At the r2SCAN level, USc2Hf2Pt5 (space group Cmcm, no. 63) shows a density of 14.25 g/cm³, an energy above competing phases of 32 meV/atom, a cohesive energy of 6.62 eV/atom and a states at Fermi level of 0.83 per eV per atom.